Within vdW-DF3-opt1, the (101) surface plane of Ag4Cu [P4/mmm, tetragonal] (d_slab = 8.4 Å) (remark: doubtful: it includes the strain energy of another functional's geometry) is found to have an E_surf of 1.30 J/m2.
Within DFT-r2SCAN, the (010) surface of Ca6IrAg5 [Cmmm] (7.6 Å film) is found to have a WF of 3.13 eV.
Within WC, TaPd [P4/mmm, tetragonal] is found to have a volume of 15.8 Å^3/atom.
Within HSEsol, the (11-20) surface plane of ordered Mg0.25Hg0.25Zn0.5S [R3m, rhombohedral] (d_slab = 7.8 Å) is found to have a theoretical VBM–CBM gap of 2.83 eV.
Lu substituting for Ho in Ho2CN2O2 [P-3m1] (1 in 8) was studied in SOGGA, where its total magnetic moment per cell equals 28 Bohr magnetons and its highest spin moment of any atom equals 3.855 Bohr magnetons.
Within DFT-r2SCAN, Mg5YPt [Cmcm, orthorhombic] is found to have an electronic DOS in a window of about ±0.4 eV centered on the Fermi energy of 0.452 states/eV per atom.
Within DFT-HSE06, SrGa2O4 [Ama2, orthorhombic] is found to have a unit-cell edge length a of 8.627 Å, a unit-cell edge length b of 8.968 Å and a unit-cell edge length c of 5.342 Å.
Within r2SCAN+SOC, the (10-10) surface plane of Hf2TlC MAX phase (d_slab = 14.3 Å) is found to have a WF of 3.73 eV.
The neutral Cs vacancy (V_{Cs}) in CsSbCl6 [R-3, rhombohedral] (32-atom simulation cell) was studied in rSCAN, where its total magnetic moment per cell equals 0.998 Bohr magnetons and its highest spin moment of any atom equals 0.042 Bohr magnetons.
Mg2CdSe3 [Cc] was studied in DFT-HSE06, where its theoretical lowest direct band-gap energy E_dir equals 2.824 eV.
Sc2Pt4Zn3 [C2/m, monoclinic] was studied in DFT-PBEsol, where its heat of formation equals -0.85 eV/atom.
Within DFT (LDA), Mn substituting for Ru (Mn_{Ru}) in OsRuP4 [P2/m, monoclinic] (1 in every 8 substituted) (remark: doubtful: it includes the strain energy of another functional's geometry) is found to have a substitution energy of 0.78 eV.
The (100) surface plane of ordered Cd0.4Zn0.6Se [I-4m2, tetragonal] (d_slab = 4.1 Å) was studied in DFT-HSE06, where its ⟨d_NN⟩ equals 2.441 Å, its distance between the top and bottom atomic planes of the slab equals 2.651 Å and its separation of the closest pair of atoms equals 2.378 Å.
Within DFT-r2SCAN, Fe5Co3PtNi [P4mm, tetragonal] is found to have an electronic DOS in a window of about ±0.2 eV centered on the Fermi energy of 0.568 states/eV per atom, a spin polarization around the Fermi energy of -55.88 % and a highest spin moment of any atom of 3.261 Bohr magnetons.
Within DFT-HSE06, the (010) surface of Zn3S2Te [Imm2] (11.9 Å film) is found to have an ionization potential (IP) of 5.58 eV.
The neutral Ca vacancy (V_{Ca}) in CaPd2P2 [P2/m, monoclinic] (30-atom simulation cell) was studied in r2SCAN+SOC, where its electronic DOS in a window of about ±0.4 eV centered on the Fermi energy equals 0.365 states/eV per atom.
Within DFT-r2SCAN, CaYPd5Ge2 [P4/mmm, tetragonal] is found to have a unit-cell edge length a of 4.236 Å and a unit-cell edge length c of 8.913 Å.
Within EV93, ordered Hf0.5Ti0.5Se1.5Te0.5 [P2_1/m, monoclinic] is found to have an electronic DOS in a window of about ±0.4 eV centered on the Fermi energy of 0.355 states/eV per atom.
The neutral Mo vacancy (V_{Mo}) (next to 1 Mo, 4 Ta and 3 W) in Ta3W2Mo4 [P-3m1, trigonal] (36-atom supercell, referenced to the pure elements) was studied in DFT-r2SCAN, where its E_f equals 4.15 eV.
Within mBEEF, Bi substituting for Li (Bi_{Li}) in trigonal LiNbO3 (1 in every 8 substituted) (remark: doubtful: the moment doesn't fit the electron count, so bands are partly filled on this k-mesh) is found to have a total magnetic moment per cell of 0.741 Bohr magnetons and a highest spin moment of any atom of 0.111 Bohr magnetons.
MnSn4TeSe4 [I4/m, tetragonal] was studied in DFT-r2SCAN (remark: doubtful), where its average electron effective mass equals 0.25 m₀.
ordered Ta0.75Nb0.25Ni2Cu [Fmm2, orthorhombic] was studied in PET-OMat-S (machine-learned potential), where its volume equals 12.6 Å^3/atom.
Within DFT (LDA), the (100) surface plane of Ti5In2Sn [I4/mmm, tetragonal] (d_slab = 6.2 Å) is found to have an electronic DOS in a window of about ±0.2 eV centered on the Fermi energy of 1.568 states/eV per atom.
Au substituting for Ag (Au_{Ag}) in Ag3Sn [Pm-3m, cubic] (1 in every 24 substituted) was studied in DFT-r2SCAN, where its unit-cell edge length a equals 4.227 Å, its ⟨d_NN⟩ (dopant site, 12-fold coordination) equals 2.989 Å and its per-atom volume change ΔV/V_0 equals 0.019 %.
ScNbB3 [Cmcm, orthorhombic] was studied in HISS, where its electronic DOS in a window of about ±0.4 eV centered on the Fermi energy equals 0.225 states/eV per atom.
The (010) surface plane of Hf2NiSi2 [C2/m, monoclinic] (d_slab = 5.8 Å) was studied in DFT-PBEsol, where its theoretical VBM–CBM gap equals 0.00 eV.
Within DFT-PBEsol, MgAg3In3 [R-3, rhombohedral] is found to have a K_0 of 65 GPa.
ZrRh3Zn2 [P-3m1, trigonal] was studied in mTASK, where its electronic DOS in a window of about ±0.4 eV centered on the Fermi energy equals 0.320 states/eV per atom.
Within optB88-vdW, a (001)-oriented slab of Cu3Sn (film thickness ~10 Å) is found to have a WF of 4.40 eV.
ordered Cs0.5Rb0.5AuO [Immm, orthorhombic] was studied in DFT-r2SCAN, where its average electron effective mass equals 0.35 m₀.
A neutral W antisite on the Ir site (W_{Ir}) in Nb6WIr [Amm2, orthorhombic] (32-atom simulation cell) was studied in N12, where its electronic DOS in a window of about ±0.4 eV centered on the Fermi energy equals 0.837 states/eV per atom.
Rh substituting for Co (site 1 of 2) in RuCo4Cu9 [P-6m2] (25% Rh) was studied in DFT-PBEsol, where its unit-cell edge length a equals 2.534 Å, its unit-cell edge length c equals 29.23 Å, its ⟨d_NN⟩ (dopant site, 12-fold coordination) equals 2.583 Å and its per-atom volume change ΔV/V_0 equals 2.639 %.